DFT results

Pt2Rh7 (P-31m), (10-10) surface; r²SCAN; surface energy σ 2.53 J m-2
Mn3CoSi4 (R3); r²SCAN; density ρ 6.07 g cm⁻³; E_compound − E_competing phases 47 meV/atom; E_coh 4.46 eV/atom; electronic DOS g(E_F) 0.37 per eV per atom
TiVW2 (Fm-3m), (331) surface; r²SCAN; surface energy σ 2.92 J m-2
PtTe5 (P-3m1); r²SCAN; net magnetic moment μ 0.00 Bohr magnetons per atom
AgGaS4Zn2 (I-42m); HSE; calculated energy gap 2.72 eV
Hf5Te4 (I4/m), (210) surface; r²SCAN; work function φ 3.41 eV
Co3Ni13 (Amm2); r²SCAN; density ρ 9.24 g cm⁻³; E_compound − E_competing phases 38 meV/atom; E_coh 4.64 eV/atom; electronic DOS g(E_F) 1.31 per eV per atom
NdO3V (P21/m); r2SCAN+U; gravimetric capacity when filled with Li 54 mAh/g
Hf2N3Sc (P-3m1); r²SCAN; mean atomic volume 11.5 Å^3/atom
TbAgGa2 (Pnma); r²SCAN (remark: 4f moments left out); net magnetic moment μ 0.00 Bohr magnetons per atom
Ag3PO4 (P-43n); r²SCAN; formation energy from the elements -1.22 eV/atom [measured: formation enthalpy -988.31 kJ/mol]
Ni2InGe (P21/m); r2SCAN+rVV10; density ρ 8.45 g cm⁻³; E_compound − E_competing phases 52 meV/atom; E_coh 4.34 eV/atom; electronic DOS g(E_F) 0.38 per eV per atom